Relaxed structures from a DFT study of Sn on Ga's site at the As core of the 30° Shockley partial in GaAs (F-43m)

They can include metastable forms and reference structures, such as a clean host or a free molecule. Learned potentials proposed many of the starting structures, and made any amorphous part.

The defect in the dipole's cell (As288Ga287Sn, charge +1), relaxed in r2SCAN:
576
Lattice="21.4436 -19.6645 0.9696 20.3312 19.6645 -0.8532 0 0 16.0337" pbc="T T T"
As 12.49 9.429 -0.356
Ga 12.461 6.966 -0.269
Ga 28.725 10.22 -0.286
As 17.207 6.142 -0.174
As 24.155 6.121 -0.152
Ga 26.462 6.935 -0.205
As 19.494 9.401 -0.162
As 26.428 9.386 -0.209
Ga 14.833 10.225 -0.228
Ga 21.813 10.211 -0.157
As 14.856 12.682 -0.205
As 21.92 2.85 -0.071
Ga 17.325 3.699 -0.106
Ga 24.226 3.67 -0.098
Ga 19.535 6.951 -0.15
As 21.807 12.664 -0.122
Ga 17.19 13.492 -0.131
Ga 24.117 13.477 -0.15
As 24.137 15.931 -0.075
Ga 22.033 0.397 0.046
As 15.017 2.817 -0.043
As 17.252 15.946 -0.046
Ga 19.583 16.779 -0.019
Ga 15.226 0.352 0.066
Ga 26.861 -2.858 0.236
As 12.966 -0.468 0.153
Ga 12.986 -2.936 0.292
As 31.643 -3.582 0.394
Ga 10.729 -6.315 0.472
Ga 31.62 -6.061 0.494
As 10.755 -3.904 0.48
As 8.391 -7.011 0.596
Ga 6.098 -2.904 0.722
Ga 34 -2.805 0.861
As 6.138 -0.428 0.862
Ga 3.899 0.443 0.968
As 41.225 -0.423 1.099
Ga 38.935 0.412 1.16
As 4.21 2.886 1.206
As 34.163 -0.365 1.279
Ga 6.564 3.692 1.275
As 6.629 6.148 1.369
Ga 34.489 3.745 1.506
As 34.526 6.187 1.536
Ga 8.97 6.938 1.561
Ga 11.32 10.27 1.624
As 11.419 2.804 1.688
As 32.191 2.993 1.675
As 13.692 6.141 1.728
Ga 29.911 6.993 1.672
As 29.892 9.432 1.695
As 9.578 -0.628 1.77
Ga 27.684 3.677 1.85
As 27.624 6.133 1.79
Ga 16.024 6.957 1.815
As 16.003 9.409 1.787
As 22.965 9.39 1.843
Ga 18.332 10.219 1.84
Ga 25.275 10.201 1.804
As 25.264 12.652 1.836
As 18.452 2.854 1.926
As 25.386 2.854 1.91
Ga 13.719 3.691 1.851
Ga 20.765 3.675 1.925
As 20.686 6.125 1.864
Ga 23.001 6.938 1.854
As 18.341 12.672 1.875
Ga 20.662 13.489 1.894
As 23.222 -0.421 2.048
As 30.043 -0.408 1.954
Ga 25.523 0.402 2.009
As 20.71 15.944 1.977
Ga 23.025 16.774 1.959
As 16.289 -0.429 2.131
Ga 11.759 0.387 2.084
Ga 18.586 0.401 2.072
As 18.729 -16.789 2.209
Ga 21.039 -15.957 2.176
As 21.045 -3.688 2.191
Ga 16.412 -2.885 2.222
Ga 23.357 -2.872 2.192
As 21.104 -13.502 2.251
Ga 16.497 -12.672 2.312
Ga 23.421 -12.682 2.261
As 16.501 -10.222 2.336
As 23.447 -10.227 2.289
Ga 18.809 -9.409 2.291
Ga 25.769 -9.411 2.332
As 18.789 -6.956 2.275
As 25.765 -6.955 2.305
Ga 21.1 -6.141 2.257
As 14.117 -3.711 2.311
As 28.051 -3.677 2.284
Ga 30.372 -2.819 2.32
Ga 14.155 -6.167 2.354
Ga 28.09 -6.132 2.377
Ga 9.555 -3.019 2.413
Ga 32.171 0.654 2.377
As 30.445 -10.252 2.483
Ga 11.877 -9.447 2.468
As 11.861 -7.003 2.498
As 32.791 -6.924 2.536
Ga 7.234 -6.205 2.616
As 7.249 -3.759 2.671
Ga 7.488 0.414 2.749
Ga 35.135 -6.144 2.758
As 35.191 -3.689 2.843
Ga 37.547 -2.888 2.937
As 2.832 -0.425 2.976
Ga 0.547 0.421 3.036
As 37.791 -0.436 3.146
Ga 35.508 0.366 3.243
As 7.788 2.828 3.26
As 35.616 2.855 3.46
Ga 10.156 3.592 3.612
As 10.158 6.076 3.592
Ga 33.38 6.986 3.561
As 12.492 9.415 3.649
Ga 31.086 3.845 3.689
As 31.051 6.26 3.68
Ga 12.482 6.944 3.705
Ga 28.739 10.22 3.719
As 28.843 2.86 3.841
As 17.194 6.13 3.829
Ga 26.469 6.947 3.8
As 19.493 9.396 3.845
As 26.434 9.398 3.798
Ga 14.826 10.228 3.779
As 14.847 12.687 3.806
As 14.932 2.852 3.86
As 21.926 2.852 3.938
Ga 17.26 3.678 3.9
Ga 24.229 3.671 3.91
As 24.163 6.124 3.855
Ga 19.519 6.944 3.86
Ga 21.812 10.212 3.851
As 21.818 12.668 3.885
Ga 17.18 13.491 3.882
Ga 24.132 13.486 3.857
As 24.181 15.945 3.93
Ga 22.067 0.401 4.043
Ga 28.915 0.38 3.979
As 17.234 15.945 3.974
Ga 19.562 16.776 3.995
As 19.772 -0.42 4.067
As 26.629 -0.422 4.057
Ga 15.053 0.403 4.094
As 22.18 -16.783 4.174
Ga 17.577 -15.965 4.231
Ga 24.504 -15.95 4.186
As 17.581 -3.697 4.222
As 24.531 -3.692 4.219
Ga 19.882 -2.874 4.186
As 12.73 -0.44 4.203
As 17.638 -13.506 4.299
As 24.579 -13.496 4.269
Ga 19.947 -12.684 4.264
Ga 26.907 -12.679 4.332
As 19.964 -10.228 4.292
Ga 22.278 -9.411 4.289
As 15.328 -6.968 4.343
As 22.265 -6.957 4.271
Ga 17.632 -6.15 4.282
Ga 24.584 -6.144 4.294
Ga 12.939 -2.892 4.303
Ga 26.849 -2.866 4.252
As 13.05 -10.243 4.439
As 26.946 -10.219 4.35
Ga 15.349 -9.417 4.352
As 29.296 -6.929 4.407
As 31.659 -3.579 4.399
Ga 29.278 -9.4 4.459
Ga 10.671 -6.148 4.489
Ga 31.625 -6.059 4.501
As 10.636 -3.667 4.503
As 8.384 -6.995 4.605
Ga 6.168 -2.904 4.723
As 6.413 -0.439 4.818
Ga 34.04 -2.843 4.854
Ga 4.086 0.417 4.938
Ga 32.257 0.649 4.86
As 41.152 -0.425 5.129
Ga 38.864 0.415 5.203
As 4.243 2.874 5.202
As 34.381 -0.431 5.274
Ga 6.586 3.682 5.259
As 6.641 6.142 5.363
Ga 34.511 3.751 5.485
As 34.535 6.191 5.544
As 32.229 2.973 5.638
Ga 8.977 6.939 5.554
Ga 11.322 10.266 5.623
As 11.379 2.785 5.71
As 13.676 6.119 5.731
Ga 29.905 7.003 5.71
As 29.89 9.44 5.715
Ga 13.713 3.657 5.814
Ga 27.676 3.682 5.828
As 27.619 6.138 5.799
Ga 16.009 6.944 5.814
As 15.998 9.399 5.79
Ga 18.328 10.212 5.845
Ga 25.273 10.196 5.814
As 25.258 12.646 5.85
As 30.244 -0.35 5.948
As 18.444 2.857 5.917
As 25.38 2.854 5.919
Ga 20.757 3.673 5.927
As 20.686 6.124 5.869
Ga 23 6.936 5.858
As 22.963 9.387 5.851
As 18.344 12.666 5.879
Ga 20.665 13.487 5.897
Ga 18.597 0.406 6.042
Ga 25.486 0.401 6.047
As 20.717 15.943 5.974
Ga 23.032 16.78 5.951
As 16.305 -0.425 6.061
As 23.196 -0.424 6.075
As 18.714 -16.787 6.221
Ga 21.027 -15.955 6.188
As 21.042 -3.689 6.205
Ga 16.411 -2.88 6.211
Ga 23.353 -2.875 6.204
As 21.098 -13.5 6.261
Ga 16.503 -12.669 6.319
Ga 23.415 -12.674 6.271
As 16.503 -10.22 6.349
As 23.447 -10.219 6.297
Ga 18.811 -9.409 6.303
Ga 25.771 -9.403 6.342
As 18.788 -6.957 6.289
As 25.773 -6.945 6.313
Ga 14.161 -6.168 6.347
Ga 21.099 -6.142 6.27
As 14.119 -3.713 6.287
As 28.075 -3.657 6.288
Ga 30.4 -2.781 6.318
Ga 11.618 0.383 6.274
Ga 11.877 -9.449 6.442
As 11.865 -7.006 6.438
Ga 28.101 -6.117 6.383
As 30.447 -10.253 6.487
As 32.788 -6.926 6.545
Ga 7.228 -6.216 6.634
Ga 9.521 -3.012 6.627
As 7.224 -3.775 6.716
Ga 35.129 -6.142 6.777
As 35.175 -3.686 6.878
As 2.869 -0.417 6.914
Ga 7.347 0.434 6.946
Ga 37.527 -2.876 6.958
Ga 0.579 0.421 6.992
As 37.707 -0.418 7.202
As 9.512 -0.616 7.256
Ga 35.411 0.444 7.335
As 7.748 2.855 7.285
As 35.6 2.901 7.481
Ga 10.131 3.612 7.615
As 10.148 6.089 7.6
Ga 33.372 6.991 7.568
Ga 31.088 3.726 7.675
As 31.071 6.179 7.678
Ga 12.478 6.947 7.695
As 12.492 9.417 7.653
Ga 28.725 10.221 7.731
As 14.953 2.85 7.836
As 28.816 2.884 7.84
As 17.2 6.137 7.83
Ga 26.462 6.935 7.811
As 26.428 9.387 7.808
Ga 14.829 10.223 7.781
As 14.856 12.68 7.81
Ga 29.002 0.44 7.912
As 21.921 2.85 7.942
Ga 17.267 3.688 7.894
Ga 24.227 3.67 7.918
As 24.155 6.122 7.864
Ga 19.523 6.946 7.865
As 19.492 9.397 7.853
Ga 21.81 10.209 7.859
As 21.807 12.662 7.895
Ga 17.189 13.491 7.884
Ga 24.117 13.477 7.867
As 24.137 15.931 7.941
As 26.701 -0.41 8.033
As 17.253 15.945 7.97
Ga 19.583 16.779 7.998
As 19.728 -0.419 8.079
Ga 15.211 0.407 8.066
Ga 22.031 0.397 8.061
As 22.188 -16.783 8.172
Ga 17.578 -15.96 8.248
Ga 24.513 -15.952 8.18
As 17.564 -3.693 8.226
As 24.541 -3.684 8.226
Ga 19.869 -2.872 8.194
As 12.967 -0.46 8.158
As 17.637 -13.502 8.311
As 24.582 -13.498 8.267
Ga 19.947 -12.683 8.276
Ga 26.912 -12.689 8.329
As 19.968 -10.227 8.302
Ga 22.282 -9.409 8.299
As 22.271 -6.954 8.279
Ga 17.619 -6.147 8.29
Ga 24.59 -6.138 8.301
Ga 12.986 -2.924 8.305
Ga 26.861 -2.857 8.253
As 13.028 -10.224 8.447
As 26.947 -10.226 8.355
Ga 15.337 -9.416 8.361
As 15.312 -6.963 8.353
As 29.292 -6.931 8.416
As 31.642 -3.581 8.41
Ga 29.276 -9.402 8.462
Ga 10.73 -6.31 8.488
Ga 31.619 -6.059 8.508
As 10.756 -3.899 8.495
As 8.392 -7.009 8.613
Ga 6.098 -2.903 8.736
Ga 33.999 -2.805 8.877
As 6.136 -0.427 8.874
Ga 3.898 0.443 8.982
As 41.225 -0.423 9.116
Ga 38.935 0.412 9.177
As 4.21 2.886 9.218
As 34.163 -0.365 9.296
Ga 6.564 3.693 9.275
As 6.627 6.149 9.381
Ga 34.489 3.745 9.523
As 34.526 6.187 9.553
Ga 8.965 6.945 9.558
Ga 11.319 10.271 9.623
As 11.416 2.805 9.685
As 32.191 2.993 9.692
As 13.69 6.143 9.725
Ga 29.911 6.993 9.689
As 29.892 9.433 9.711
As 9.578 -0.624 9.781
Ga 13.717 3.693 9.76
As 27.624 6.133 9.807
Ga 16.023 6.957 9.814
As 16.003 9.409 9.799
Ga 25.275 10.201 9.821
As 18.45 2.853 9.913
As 25.386 2.854 9.926
Ga 20.763 3.674 9.933
Ga 27.684 3.677 9.867
As 20.686 6.125 9.876
Ga 23 6.938 9.869
As 22.965 9.39 9.859
Ga 18.332 10.218 9.854
As 18.342 12.672 9.891
As 25.264 12.652 9.852
Ga 20.663 13.489 9.91
As 30.043 -0.408 9.971
Ga 25.523 0.402 10.025
As 20.71 15.944 9.994
Ga 23.026 16.774 9.975
As 16.288 -0.431 10.118
As 23.222 -0.421 10.064
Ga 11.759 0.39 10.088
Ga 18.586 0.402 10.085
As 18.729 -16.789 10.226
Ga 21.039 -15.957 10.193
As 21.045 -3.688 10.207
Ga 16.413 -2.886 10.231
Ga 23.357 -2.872 10.209
As 21.104 -13.503 10.268
Ga 16.497 -12.672 10.329
Ga 23.421 -12.682 10.277
As 23.447 -10.227 10.306
Ga 18.81 -9.409 10.308
Ga 25.769 -9.411 10.348
As 18.789 -6.956 10.291
As 25.765 -6.955 10.322
Ga 21.101 -6.141 10.274
As 14.117 -3.71 10.323
As 28.051 -3.677 10.301
Ga 30.372 -2.819 10.337
As 16.502 -10.222 10.352
Ga 14.156 -6.166 10.369
Ga 28.09 -6.132 10.393
Ga 9.555 -3.015 10.425
Ga 32.171 0.654 10.393
As 30.443 -10.248 10.496
Ga 11.877 -9.446 10.484
As 11.861 -7.002 10.513
As 32.791 -6.923 10.549
Ga 7.235 -6.204 10.632
As 7.25 -3.758 10.686
Ga 35.135 -6.144 10.772
Ga 7.488 0.409 10.76
As 35.191 -3.689 10.859
Ga 37.547 -2.888 10.953
As 2.832 -0.425 10.992
Ga 0.547 0.421 11.053
As 37.791 -0.436 11.163
Ga 35.508 0.366 11.261
As 7.77 2.828 11.27
As 35.617 2.855 11.477
Ga 10.121 3.613 11.567
As 10.146 6.088 11.602
Ga 33.38 6.986 11.578
As 14.992 2.805 11.748
Ga 31.086 3.845 11.706
As 31.051 6.26 11.696
Ga 12.462 6.967 11.668
As 12.49 9.43 11.659
Ga 28.738 10.22 11.735
As 17.198 6.132 11.835
Ga 26.47 6.946 11.817
As 26.434 9.398 11.814
Ga 14.83 10.231 11.788
As 14.848 12.69 11.822
As 21.924 2.852 11.949
As 28.843 2.86 11.858
Ga 17.31 3.685 11.903
Ga 24.228 3.671 11.925
As 24.163 6.124 11.87
Ga 19.528 6.946 11.874
As 19.495 9.398 11.86
Ga 21.815 10.213 11.867
As 21.819 12.668 11.901
Ga 17.182 13.493 11.898
Ga 24.133 13.486 11.874
As 24.181 15.946 11.947
Ga 28.915 0.38 11.996
As 17.235 15.947 11.991
Ga 19.563 16.777 12.012
As 19.773 -0.421 12.079
As 26.629 -0.422 12.074
Ga 15.066 0.353 12.097
Ga 22.069 0.401 12.059
As 22.181 -16.782 12.19
Ga 17.577 -15.965 12.248
Ga 24.507 -15.95 12.201
As 17.581 -3.696 12.234
As 24.531 -3.692 12.236
Ga 19.882 -2.875 12.202
As 12.729 -0.445 12.211
As 17.638 -13.506 12.316
As 24.579 -13.496 12.285
Ga 19.947 -12.684 12.281
Ga 26.907 -12.679 12.346
As 19.964 -10.228 12.309
Ga 22.279 -9.411 12.306
As 22.265 -6.957 12.288
Ga 17.632 -6.15 12.297
Ga 24.584 -6.144 12.311
Ga 12.94 -2.901 12.317
Ga 26.849 -2.866 12.27
As 26.946 -10.219 12.366
Ga 15.349 -9.417 12.369
As 15.328 -6.968 12.358
As 29.296 -6.929 12.424
As 31.659 -3.58 12.416
As 13.05 -10.243 12.455
Ga 29.277 -9.4 12.474
Ga 10.671 -6.15 12.505
Ga 31.626 -6.06 12.516
As 10.635 -3.667 12.518
As 8.383 -6.996 12.621
Ga 6.168 -2.904 12.738
As 6.414 -0.439 12.834
Ga 34.04 -2.843 12.87
Ga 32.257 0.649 12.877
Ga 4.087 0.417 12.955
As 41.153 -0.424 13.146
Ga 38.865 0.415 13.22
As 4.243 2.874 13.219
As 34.38 -0.431 13.291
Ga 6.584 3.685 13.278
As 6.638 6.144 13.381
Ga 34.511 3.75 13.501
As 34.535 6.191 13.561
Ga 8.971 6.942 13.573
Ga 11.319 10.268 13.641
As 11.251 2.728 13.721
As 32.229 2.973 13.655
As 13.675 6.257 13.746
Ga 29.905 7.002 13.727
As 29.89 9.439 13.731
Sn 13.719 3.647 13.841
Ga 27.675 3.682 13.845
As 27.619 6.137 13.815
Ga 16.064 6.969 13.832
As 16.006 9.417 13.807
Ga 25.273 10.195 13.831
As 18.453 2.851 13.933
As 25.379 2.854 13.936
Ga 20.768 3.674 13.943
As 20.688 6.124 13.885
Ga 23.003 6.936 13.875
As 22.963 9.387 13.867
Ga 18.339 10.221 13.862
As 25.257 12.645 13.866
As 18.347 12.673 13.896
Ga 20.668 13.491 13.913
As 30.244 -0.351 13.965
As 20.719 15.945 13.991
Ga 23.034 16.781 13.968
As 16.315 -0.432 14.078
As 23.196 -0.424 14.092
Ga 18.608 0.399 14.059
Ga 25.486 0.401 14.064
As 18.715 -16.787 14.238
Ga 21.029 -15.955 14.205
As 21.041 -3.689 14.222
Ga 16.414 -2.891 14.228
Ga 23.353 -2.874 14.221
As 21.099 -13.5 14.278
Ga 16.503 -12.669 14.336
Ga 23.416 -12.674 14.288
As 23.448 -10.22 14.314
Ga 18.811 -9.408 14.32
As 18.788 -6.956 14.306
As 25.774 -6.946 14.331
Ga 21.099 -6.143 14.286
As 14.119 -3.715 14.304
As 28.075 -3.658 14.305
Ga 30.401 -2.782 14.335
Ga 11.612 0.325 14.296
As 16.503 -10.219 14.365
Ga 25.772 -9.403 14.359
Ga 14.161 -6.171 14.364
Ga 28.102 -6.118 14.4
As 30.445 -10.251 14.505
Ga 11.877 -9.449 14.459
As 11.864 -7.007 14.455
As 32.788 -6.926 14.562
Ga 9.518 -3.026 14.644
Ga 7.227 -6.22 14.651
As 7.22 -3.779 14.733
Ga 35.13 -6.142 14.794
As 35.175 -3.686 14.895
As 2.871 -0.416 14.931
Ga 37.527 -2.876 14.975
Ga 0.58 0.421 15.009
Ga 7.342 0.433 14.964
As 37.707 -0.418 15.219
As 9.502 -0.632 15.28
As 7.738 2.855 15.31
Ga 35.411 0.444 15.351
As 35.6 2.901 15.498
As 10.144 6.089 15.621
Ga 33.372 6.991 15.584
Ga 10.111 3.615 15.682
Ga 31.088 3.726 15.692
As 31.071 6.178 15.694
Ga 29.002 0.44 15.929
As 28.815 2.884 15.856
As 26.701 -0.41 16.05
As 19.73 -0.42 16.101
As 22.19 -16.783 16.189
Ga 24.515 -15.952 16.2
As 17.564 -3.691 16.248
As 24.541 -3.684 16.242
Ga 19.869 -2.874 16.212
Ga 17.578 -15.959 16.264
As 17.637 -13.502 16.327
As 24.583 -13.498 16.285
Ga 19.947 -12.683 16.292
As 19.968 -10.227 16.318
Ga 22.282 -9.409 16.316
As 22.271 -6.954 16.296
Ga 17.619 -6.147 16.308
Ga 24.59 -6.139 16.318
Ga 26.913 -12.689 16.351
As 26.947 -10.227 16.373
Ga 15.337 -9.416 16.378
As 15.312 -6.963 16.371
As 29.292 -6.932 16.434
As 13.028 -10.224 16.464
Ga 29.277 -9.404 16.484
